We ran GLLB-SC on ilmenite-type TaLiO3 and found that its harmonic mean of the directional hole effective masses is 2.129 m_0. We ran GGA-PBEsol on ZrPbSr2O6 (space group Fm-3m) (at 5 GPa) (remark: doubtful) and found that its harmonic mean of the directional hole effective masses is 1.214 m_0.